Simulation summary

At the GGA-PBEsol level, the calcium magnesium selenide CaMgSe2 (Amm2, orthorhombic) (remark: doubtful: the cell and its end members may not have kept one structure) shows an energy of mixing ΔE_mix (reference states: MgSe and CaSe, both in space group P63mc) of 29.57 meV/atom. According to GGA-PBEsol, the calcium magnesium selenide Ca5MgSe6 (P-62m, hexagonal) (remark: doubtful: the cell and its end members may not have kept one structure) has an energy of mixing ΔE_mix (reference states: MgSe and CaSe, both in space group P63mc) of 17.36 meV/atom.